At the r²SCAN level, the 193Ir Mössbauer parameters of Sc2Rh3Ir3 [Pmmm, #47] shows a site-averaged isomer shift δ_IS (rel. to Ir metal) of 0.93 mm/s.
According to r²SCAN, CrRu3Ga2 [P4/mmm, #123] has a slope of ln(magnetic moment) vs. ln(volume) of 3.41 and a K of 225 GPa.
According to r2SCAN+U, RbNpSn2Br8 [P2/m, #10] has a magnetization M of 0.33 μB per atom.
At the r2SCAN+U level, MoSbO5 [P21/c, #14] shows an E_f of -1.68 eV atom⁻¹.
At the r2SCAN+SOC level, NaAsO3NH3 [P63] shows a bandgap (r2SCAN, SOC included) of 4.70 eV.
At the r²SCAN level, Hf3Zr3ZnSb2 [P-62m] (remark: metallic, and in good metals electrons carry most of the heat) shows a B/G of 1.72, a longitudinal wave speed c_L of 4.75 km/s, a shear wave velocity of 2.72 km/s, an average sound velocity of 3.02 km/s, a Debye temp. of 323 K and a minimum lattice thermal conductivity κ_min of 0.73 W/m-K.
At the r²SCAN level, Fe2NiPd [I4/mmm, #139] shows a magnetic polarization J of 1.64 T and a degree of spin polarisation at the Fermi energy of -57 %.
At the r²SCAN level, LiMnAs [P4/nmm, #129] shows a Bader volume averaged over Li sites of 3.8 Å3, a Bader volume averaged over Mn sites of 14.7 Å3 and a Bader volume averaged over As sites of 36.0 Å3.
According to r2SCAN+rVV10, RbNdSe2 [R-3m] has an electron effective mass in the ab plane of 0.47 m₀ and an electron effective mass along the c axis of 0.71 m₀.
At the r2SCAN+rVV10 level, C11H9FN2O5 [P-1, #2] shows an electron band mass of 5.30 m₀.
According to r²SCAN, Bi3(TeO6)(BO3) [P63, #173] has a B/G of 1.88, a longitudinal wave speed c_L of 3.95 km/s, a shear wave velocity of 2.20 km/s, an average sound velocity of 2.45 km/s, a Debye temp. of 302 K and a minimum lattice thermal conductivity κ_min of 0.80 W/m-K.
According to r²SCAN, Sr2Pd3AlGe4 [P-4m2, #115] has an average Bader charge of Sr of 1.39 e, an average Bader charge of Pd of -0.78 e, an average Bader charge of Al of 1.50 e and an average Bader charge of Ge of -0.48 e.
At the r²SCAN level, Au5SiSb [P4/mmm, #123] shows an E_f of 0.06 eV atom⁻¹.
According to r2SCAN+rVV10, La6BiSb2As3 [C2/m, #12] has a free-carrier plasma frequency of 0.97 eV, a square root of the mean-square Fermi velocity of 4.04 ×10⁵ m/s, a resistivity–mean free path product (ρλ) of 220 ×10⁻¹⁶ Ω m², a smallest intraband plasma frequency of 0.92 eV, a plasma frequency along the direction where it is highest of 1.01 eV and a resistivity × MFP along the best axis of 208 ×10⁻¹⁶ Ω m².
At the r²SCAN level, CaNb2Ga4 [I4/mmm] shows an absolute value of the nuclear quadrupole coupling constant of niobium of 75.4 MHz, a max. NQR freq. (Nb) of 12.6 MHz, a V_zz(Ga) of -9.86 ×10²¹ V/m², an EFG asymmetry (Ga) of 0.37, an absolute value of the nuclear quadrupole coupling constant of gallium of 40.8 MHz and a max. NQR freq. (Ga) of 20.8 MHz.
At the r2SCAN+rVV10 level, Cs2HgS2 [Pbam, #55] shows a NN Hg–S separation of 2.31 Å and a NN Cs–S separation of 3.56 Å.